Computed values

H-decorated N dangling bond with two Si neighbours near the interface of Si<sub>3</sub>N<sub>4</sub> on the polar surfaces of Al<sub>0.25</sub>Ga<sub>0.75</sub>N, Al<sub>0.25</sub>Ga<sub>0.75</sub>N(0001) metal face/a-Si<sub>3</sub>N<sub>4</sub> interface 1, 2.8 Å into the Si<sub>3</sub>N<sub>4</sub> by HSE (remark: one site in one model) → net spin moment, q = 0 0.00 μ_B
SiO<sub>2</sub> on Si<sub>0.75</sub>Ge<sub>0.25</sub>(001) strained to the silicon lattice, Si dangling bond (backed by two Si and one Ge, a centre of the Pb family) with B in place of the Si near the interface, d<sub>int</sub> = 0.9 Å (in Si<sub>0.75</sub>Ge<sub>0.25</sub>, from interface #1) by HSE (remark: one site in one model) → net spin moment, q = -1 1 μ_B, nearest-neighbor distance of the B atom, to Si, charge state -1 1.940 Å, q<sub>IAO</sub>(B), charge state -1 -0.78 e, maximum on-site spin moment from Hirshfeld partitioning, on B, charge state -1 0.46 μ_B
H interstitial near the interface of SiO<sub>2</sub> on Si(001) at −1.5% biaxial strain, depth of 1.4 Å in amorphous SiO<sub>2</sub> from interface 1, 1 Si neighbor(s) in charge state +1, 1 O neighbor(s) in charge state -1 by HSE (remark: one site in one model; its rebonding leaves an atom further out short of a bond; the H stays a proton, with its electrons on the stack's own atoms) → net spin moment, q = 0 1 μ_B, nearest-neighbor distance of the H atom, to O, charge state 0 0.961 Å, q<sub>IAO</sub>(H), charge state 0 0.40 e, maximum on-site spin moment from Hirshfeld partitioning, on Si, charge state 0 0.48 μ_B
F-decorated N dangling bond with two Si neighbours near the interface of Si<sub>3</sub>N<sub>4</sub> on the polar surfaces of GaN, interface 1 between GaN (Ga face, (0001)) and amorphous Si<sub>3</sub>N<sub>4</sub>, 5.4 Å into the Si<sub>3</sub>N<sub>4</sub> by HSE (remark: one site in one model) → net spin moment, q = 0 0.00 μ_B, nearest-neighbor distance of the F atom, to N, charge state 0 1.421 Å, q<sub>IAO</sub>(F), charge state 0 -0.23 e
carbon interstitial close to the amorphous HfO<sub>2</sub>/amorphous In<sub>3</sub>GaZn<sub>2</sub>O<sub>8</sub> interface, 0.9 Å into the amorphous In3GaZn2O8 from interface 2, bonded to 3 O at charge +4, bonded to 1 In + 2 O at charge +2 by HSE (remark: one site in one model) → net spin moment, q = +2 0.00 μ_B, nearest-neighbor distance of the C atom, to O, charge state +2 1.269 Å, q<sub>IAO</sub>(C), charge state +2 0.21 e
interstitial C near the nitrided SiO<sub>2</sub>/4H-SiC(11-20) interface, 0.9 Å from interface 2 inside 4H-SiC, 1 C + 2 Si bonds in charge state +2, 4 Si bonds in charge state -2 by HSE (remark: one site in one model; the defect moves or rebonds away from this site) → net spin moment, q = -1 1 μ_B, nearest-neighbor distance of the C atom, to Si, charge state -1 1.862 Å, q<sub>IAO</sub>(C), charge state -1 -1.07 e, maximum on-site spin moment from Hirshfeld partitioning, on C, charge state -1 0.45 μ_B
substitutional Sn on an Ga site near the amorphous Al<sub>2</sub>O<sub>3</sub>/amorphous InGa<sub>3</sub>Zn<sub>2</sub>O<sub>8</sub> interface, 4.3 Å deep in the a-InGa<sub>3</sub>Zn<sub>2</sub>O<sub>8</sub> layer measured from interface 1, bonded to 4 O by HSE (remark: one site in one model) → net spin moment, q = +1 0.00 μ_B, nearest-neighbor distance of the Sn atom, to O, charge state +1 2.011 Å, q<sub>IAO</sub>(Sn), charge state +1 1.74 e
O vacancy with 2 N in place of 2 O beside it near the interface of amorphous HfO<sub>2</sub> on amorphous SiO<sub>2</sub>, 1.2 Å from interface 1 on the amorphous HfO<sub>2</sub> side by HSE (remark: one site in one model) → net spin moment, q = -2 0.00 μ_B
substitutional N on the Si site with added H near the Si<sub>4</sub>O<sub>5</sub>N<sub>2</sub>/Si(001) interface, 7.3 Å from interface 1 on the Si side by HSE (remark: one site in one model) → net spin moment, q = +1 1 μ_B, maximum on-site spin moment from Hirshfeld partitioning, on Si, charge state +1 0.43 μ_B
substitutional In on an Hf site near the amorphous HfO<sub>2</sub>/amorphous InGaZnO<sub>4</sub> interface, 1.5 Å deep in the a-HfO<sub>2</sub> layer measured from interface 1, bonded to 6 O by HSE (remark: one site in one model) → net spin moment, q = 0 1 μ_B, nearest-neighbor distance of the In atom, to O, charge state 0 2.039 Å, q<sub>IAO</sub>(In), charge state 0 1.19 e, maximum on-site spin moment from Hirshfeld partitioning, on O, charge state 0 0.80 μ_B
hafnium on the silicon site near the HfO<sub>2</sub>/silicon(001) interface, 8.1 Å into the Si from interface 2, the lower (001) face of Si against HfO2, at a site bonded to 4 Si by HSE (remark: one site in one model) → net spin moment, q = 0 0.00 μ_B, nearest-neighbor distance of the Hf atom, to Si, charge state 0 2.529 Å, q<sub>IAO</sub>(Hf), charge state 0 0.64 e
single Si vacancy in the near-interface region of Al<sub>2</sub>O<sub>3</sub> on (001)-oriented Si, 0.4 Å into the Si from interface 2, the lower (001) face of Si against Al2O3, at a site bonded to 2 O + 2 Si by HSE (remark: one site in one model) → net spin moment, q = -2 0.00 μ_B, shortest O–Si separation across the vacancy, charge state -2 2.99 Å